Computed values

- (110)-oriented Y3SbO7 surface (Cmcm), terminated by half a plane of O, with 2 O and Y beneath, from the bulk band edges: HSE06 electron affinity (EA) 2.11 eV